At the r2SCAN+rVV10//rev-vdW-DF2 level, SiClF3(ads) → SiF3(ads) + Cl(ads) on Si-terminated IrSi(011) (axes b < a < c) (remark: not checked against measurements) shows a ΔE_rxn (species adsorbed separately) of -1.72 eV.
At the ωB97X-D3(BJ) level, gaseous Si(OMe)3(O2CH) (name: (formato)trimethoxysilane) shows a charge on the Si atom from Hirshfeld population analysis (HPA) of 0.57 e, a Hirshfeld charge summed over the atoms of a single methoxo ligand of -0.13 e and a Hirshfeld charge on the formato ligand of -0.20 e.
At the PBEsol level, BaAg5 in P6/mmm (remark: not checked against measurements) shows a spin-summed Fermi surface area of 21.2 Å⁻², an average carrier speed at the Fermi level of 7.06 ×10⁵ m/s and a DOS at E_F of 0.634 states/(eV atom).
According to HSE06 on r2SCAN geometries, an H atom (neighbours Ga at 1.61 Å (which has 3 O), Zn at 1.85 Å (4 O); nearest O at 2.41 and 2.73 Å) at an O vacancy holding one H (charge 0; as H on metal; the missing O was bonded to 2 Ga and 1 Zn; nearest metals Ga at 1.6 Å, Ga at 1.8 Å, Zn at 2.2 Å, Ga at 2.9 Å and Ga at 3.1 Å) in amorphous Ga-Zn-O with Ga:Zn = 5:1 (remark: a learned potential made the glass; it may ionize in a larger cell; this form is never the stable one in HSE06) has an integrated s spin density within the atom's PAW sphere of 0.051 electrons.
At the r2SCAN+rVV10 + harmonic transition-state theory on rescaled r2SCAN geometries and vibrations level, fluorine interstitial migration in Ni3Al (trinickel aluminide) in Pm-3m (HF/H2 atmosphere at 1 bar per gas, treated as a dilute solid solution with no compound precipitation) (remark: not checked against measurements; run without spin, though r2SCAN would give the crystal moments) shows a log10 permeability in atoms/(m·s) at 100 °C of -35.9, a log10 permeability in atoms/(m·s) at 400 °C of -12.0 and a log10 permeability in atoms/(m·s) at 800 °C of -0.8.
According to rev-vdW-DF2, adsorbed CHCHCHCCHCHC on Rh(211) has a minimum bond length from adsorbed-species carbon to surface rhodium of 1.99 angstrom, a minimum bond length from adsorbed-species hydrogen to surface rhodium of 1.85 angstrom, a length of the longest C-C bond within the adsorbed species of 1.47 angstrom and a r(C–H) within the adsorbate of 1.18 angstrom.
At the PBEsol level, the band of the Si-H stretch of SiH bonded to three Si (3 modes per cell) at the reacting site after the step SiH2Cl2(g) → SiHCl2* + H* (at two neighbouring top atoms (bare Si and bare Si)) on otherwise H-covered Si(111) (1.2 nm² cell) (remark: not checked against measurements; the product may have lower forms) shows an infrared intensity I_⊥ (per cell, field perpendicular to the surface plane) of 16 km/mol.
According to HSE06 on r2SCAN geometries, an O atom (bonded to 4 In; 3.41 Å from the defect) at interstitial H (charge -1; as a hydroxyl; nearest metals Zn at 2.5 Å, In at 2.6 Å, In at 2.6 Å, In at 3.0 Å and In at 3.3 Å) in amorphous multicomponent oxide with In, Ga and Zn cations in a mole ratio of 10:1:1 (remark: such values missed their lab check; a learned potential made the glass; it may ionize in a larger cell; metals trap two of the electrons, and in HSE06 such forms are almost never as stable as charge +1) has a ¹⁷O QCC (C_Q) of -1.97 MHz.
At the HSE06 level, V_O in a-InGaZnO4 (cooling rate 3 K/ps) (remark: a learned potential made the glass; not checked against measurements) shows a standard deviation over samples of the barrier to long-range migration out of the deepest site, charge state +2 of 0.25 eV.
At the r2SCAN+rVV10//rev-vdW-DF2 level, CH2C(CH2)N adsorbed on Ni/Si-terminated NiSi(111) precovered with 13.0 Si per nm² (1.16 nm² cell) (remark: the same calculation in rev-vdW-DF2 missed its lab check on clean surfaces) shows a formation energy w.r.t. CH4(g) + NH3(g) + H2(g) of 2.76 eV.
At the r²SCAN level, an O atom (neighbours Zn at 1.95 Å (which has 4 O), Zn at 2.03 Å (4 O), Zn at 2.08 Å (3 O), In at 2.21 Å (5 O); 2.55 Å from the defect) at interstitial H (charge -1; as H on metal; nearest metals Zn at 1.7 Å, Zn at 1.8 Å, Zn at 2.7 Å, Zn at 3.1 Å and Zn at 3.2 Å) in amorphous multicomponent oxide with In, Ga and Zn cations in a mole ratio of 5:1:6 (remark: not checked against measurements; a learned potential made the glass; usually not the lowest form at this charge; without the cell's charged background, about 0.2 eV higher per unit of positive charge; with the core hole its sign may differ) shows an initial-state O 1s binding energy relative to the average for oxygen in the defect-free film of -0.12 eV and a change in the atom's initial-state O 1s binding energy on introducing the defect of -0.30 eV.
According to r2SCAN+rVV10, a 180° domain wall on the (010) plane of Pca2_1 HfO2 (polar layers offset by ½ cell, tetragonal pattern unchanged, biaxial strain -3% in the plane normal to the polar axis) (remark: not checked against measurements) has a theoretical VBM–CBM gap (of a single domain, on the supercell's k-mesh) of 4.9 eV, a theoretical VBM–CBM gap (with the walls, on the supercell's k-mesh) of 4.8 eV, a valence band maximum relative to that of a single domain of 0.08 eV and a conduction band minimum relative to that of a single domain of 0.01 eV.
At the HSE06-D3(BJ)//r2SCAN+rVV10 level, the etch step (*NH)3SiF + HCl(g) → (*NH)2SiClF + *NH2 (HCl breaking the Si-N back bond; NH in place of three of the site's O neighbours) on α-cristobalite SiO2(101) with 4.9 Q3 silanols per nm² (surface unit cell of 1.63 nm²) (remark: r2SCAN+rVV10 missed its lab check on barriers; a higher saddle may lie on the way; the saddle covers only a later part of the step; the saddle covers only part of the step) shows a backward barrier from an intermediate of 0.26 eV.
At the ωB97X-D3(BJ) level, gaseous AlMe2(NHtBu)⁺ (doublet, cation of: (tert-butylamido)dimethylaluminium) shows a zero-point energy of 5.697 eV.
According to r2SCAN on r2SCAN+rVV10 geometries, a surface W atom (bonded to 10 W, and to 2 C and Pt of the adsorbate; 0.1 Å above the adsorbate-free surface's top heavy atom) beside reacted Pt(MeCp)Me3 (split into C8H13Pt (on W) and CH3 (on W)) on adsorbate-free W(110) (0.88 nm⁻² coverage) (remark: other products may be lower) has a ground-state Bader charge of W of 0.47 e and a final-state Bader charge of W, including the core-hole charge of -0.12 e.
According to ωB97M-V//ωB97X-D3(BJ), the gas-phase dissociation MoO2Cl(NEtMe)⁺ → MoOCl(NEtMe)⁺ + O (remark: not checked against measurements; the ion is at best metastable) has a D(0 K) of 4.77 eV.
At the r2SCAN+rVV10 level, the perovskite polymorph of KNbO3 (R3m phase, (001) film, biaxial strain of 0%, a ≤ b in pseudocubic notation) (remark: not checked against measurements; from finite fields, so perhaps 2-3% low) shows an ε_∞ along a of 4.97, an ion-clamped dielectric constant along b of 4.97 and a high-frequency dielectric constant along c of 4.93.
At the r2SCAN+rVV10//rev-vdW-DF2 level, cyclo[CCHCHCHCHCH]_ad + O_ad → cyclo[CCCHCHCHCH]_ad + OH_ad on the (10-15) surface of Ru (remark: not checked against measurements) shows a ΔE_rxn (species adsorbed separately) of 0.55 eV.
According to r2SCAN+rVV10, Ni on Al(100) in pseudomorphic registry (1 monolayer) has a work function Φ of 4.53 eV, a d_min between first-ML atoms and substrate Al of 2.37 angstrom, an absolute value of the Hirshfeld-projected spin moment per atom, top layer of 0.00 μB and a first moment of the top layer's d-projected DOS relative to E_F of -1.37 eV.
At the r2SCAN+rVV10 with PBEsol's Born charges and ε∞ level, perovskite-phase SrTiO3 with Ba occupying 1 of the Sr sites in 4 formula units ((001) film clamped to the lattice of SrVO3, space group Cmm2, pseudocubic axes a ≤ b, single domain at 0 K and fixed strain) (remark: this method missed its lab check; for one orientation of the dopants; the cell is polar, so this may be a frozen ferroelectric's response; omits the quantum motion that keeps real SrTiO3 non-polar) shows a through-thickness large-signal dielectric constant κ for a ±1 MV/cm field swing of 38.4, a field-induced polarization perpendicular to the film at 1 MV/cm, for the stiffer field polarity of 3.29 μC/cm² and an energy-storage density W at 1 MV/cm normal to the film in the stiffer sense of 1.65 J/cm³.
According to ωB97X-D3(BJ), gaseous AlMe(NH2)2⁺ (doublet, cation of: diamido(methyl)aluminium) has a charge on the Al atom from Hirshfeld population analysis (HPA) of 0.73 e, a q_Hirshfeld(CH₃) of -0.06 e, a minimum q_Hirshfeld among the NH₂ ligands of -0.05 e, a maximum amido ligand charge (Hirshfeld) of 0.38 e, a Hirshfeld spin density on Al of 0.02 and a methyl Hirshfeld spin population of 0.00.
At the TASK level, a polar-face SiO2/4H-SiC structure with one C atom near the interface replaced by Si (5.8 Å into 4H-SiC from interface 2 (C face, (000-1), 4H-SiC/SiO2), site bonded to 4 Si) (remark: one site in one model; one charge is only metastable; the same calculation in HSE06 missed its lab check) shows a defect level (+2/+1) above E_V of 4H-SiC of -0.36 eV.
According to r2SCAN+rVV10, one NO molecule in amorphous Si28B6P4O75 (BPSG, 3 B : 2 P : 14 Si) (TS structure at the bottleneck window of one cell, a ring made up of 5 Si, 3 B, 2 P and 10 O, centered 1.93 Å from the nearest atom of the guest-free glass, shortest contact r(N···O) = 2.33 Å) (remark: the glass is a bond-switching model; the search can miss sites where the gas takes an electron or reacts) has an ω_harm of the guest (highest mode, fixed host) of 1900 cm-1, a 2nd highest harmonic normal-mode frequency of the gas species with the glass network fixed of 310 cm-1, an ω_harm of the guest (3rd highest mode, fixed host) of 260 cm-1, a 4th highest harmonic vibrational wavenumber of the guest in the rigid glass of 160 cm-1 and a 5th highest harmonic vibrational wavenumber of the guest in the rigid glass of 140 cm-1.
At the HSE06 level, arsenic interstitial migration in wurtzite aluminium nitride in P63mc (path: the lowest for long-range travel, charge -1) (remark: a rival form or path lies close; not checked against measurements) shows a pressure derivative of the migration barrier, dE_m/dP of 0.8 Å³, a strain derivative of the migration barrier for biaxial strain in the (001) plane (tensile positive) of -76 meV/%, a min. dE_m/dε over orientations (uniaxial stress ∥ [100], tensile ε > 0) of -78 meV/% and a largest (most positive) strain coefficient of the migration energy among orientations, under uniaxial tension along [100] of 76 meV/%.
At the r2SCAN-D4//PBE0-D3(BJ) level, the gas-phase reaction Al(NEt2)3 + H2O → Al(NEt2)2(OH) + HNEt2 (remark: not checked against measurements; the saddle lies below the separated products; the reactants first form a complex; the barrier from the reactants' complex may be much higher) shows a Δ‡H (one step, 298 K, from separated reactants) of -68.1 kJ/mol.
According to r²SCAN, a Ga atom (neighbours O at 1.83, 1.85 and 1.89 Å; H at 1.64 Å; nearest metal In at 3.16 Å; 1.64 Å from the defect) at an O vacancy holding two H (charge 0; as two H on metals; the missing O was bonded to 1 In and 2 Ga; nearest metals Ga at 1.9 Å, Ga at 2.0 Å, In at 2.2 Å, In at 3.5 Å and Ga at 3.7 Å) in amorphous In-Ga-O with In:Ga = 1:1 (remark: such values missed their lab check; a learned potential made the glass) has a ⁷¹Ga quadrupole coupling constant (C_Q) of -16.1 MHz and an asymmetry η_Q of the quadrupole coupling tensor of 0.23.
According to optB88-vdW//rev-vdW-DF2, the reaction Ti(cyclo[CCHCHCHCH])* → Ti* + cyclo[CCHCHCHCH]* on Si-terminated C54-TiSi2(111) precovered with 2.2 Ti(Cp) per nm² (1.82 nm² surface supercell) (remark: this method puts whole depositions too far uphill; the program warned about an electronic state) has a ΔE_rxn (species adsorbed separately) of 1.68 eV.
At the BEEF-vdW on rescaled rev-vdW-DF2 geometries level, the IrAl(110) slab with one Hf atom substituted at the Ir site 4.4 Å below its Al/Ir-terminated surface (remark: the same calculation in rev-vdW-DF2 missed its lab check on pure metals) shows a substitutional energy of Hf at the Ir site (μ_Hf and μ_Ir from the pure solids) of 2.05 eV.
At the scalar-relativistic Hartree-Fock level, the magnesium–rubidium neutral-atom pair in isolation (lowest state found, E(AB) − E(A) − E(B)) (remark: not checked against measurements) shows a V(r = 3 Å) of 0.841 eV, a V(r = 3.25 Å) of 0.487 eV and a V(r = 3.5 Å) of 0.274 eV.
At the PBEsol on r2SCAN geometries level, Ti_Ta in a-Ta50Si20N30 (site average) (remark: not checked against measurements; a learned potential made the glass) shows a site-substitution energy against elemental bulk Ti and Ta of -0.73 eV.
At the rev-vdW-DF2 on r2SCAN+rVV10 geometries level, the reaction Ta-N + H2O → Ta-OH + H-N of one molecule with one Ta-N bond in amorphous Ta3N5 network (lowest-lying among such bonds considered) (remark: barely checked against measurements; a learned potential made the glass; probably about 0.2 eV too low, to judge by coupled cluster on molecules; the search is unsure in glasses with a metal; the molecule may have easier ways to react; the attacked bond doesn't fully break) shows a relative TS energy ΔE_TS (w.r.t. the gas-phase reactant and guest-free glass) of -0.23 eV.
At the HSE06 on r2SCAN geometries level, a Zn atom (bonded to 4 O; to 5 O without the defect; 2.43 Å from the defect) at interstitial H (charge -1; as a hydroxyl; nearest metals Zn at 2.4 Å, Zn at 2.5 Å, Zn at 2.6 Å, Ga at 2.6 Å and Zn at 3.0 Å) in amorphous multicomponent oxide with In, Ga and Zn cations in a mole ratio of 1:3:6 (remark: such values missed their lab check; a learned potential made the glass; metals trap two of the electrons, and in HSE06 such forms are almost never as stable as charge +1; includes a lasting rearrangement of the glass) shows a ⁶⁷Zn NMR quadrupolar coupling parameter C_Q of -23.2 MHz.